DFT results

1. SnGeSbGaTe5 (P3m1, trigonal): DFT-HSE06 theoretical electronic band gap 0.00 eV